DFT results

hydroxylated α-Al2O3(0001) surface with 15.3 bridging OH groups per nm², Cl atom (in Cl3Ta; bonded to Ta) of the adsorbed product of the step O-H* + O-TaCl4* → (O)2TaCl3* + HCl (earlier: TaCl5 binds at O-H and loses Cl as HCl), coverage 0.73 per nm²; PBEsol ΔSCF on r2SCAN+rVV10 geometries (remark: its lab check passed, but had no case like this; the product may have lower forms); Cl 2p3/2 core ionization energy (relative to the vacuum level of the surface with no adsorbate, calibrated using one experimental peak) 203.23 eV